First-principles data

r²SCAN+rVV10 run on Tb2CaSe4 (#62) (remark: 4f moments left out) finished: total magnetic moment per atom = 0.0 μ_B/atom
r²SCAN run on CdPd2Y5 (#140) finished: G = 13 GPa, Young's modulus = 36 GPa